DFT results

CaLaAsSe [R3m]
functional: HISS
calculated band gap: 1.57 eV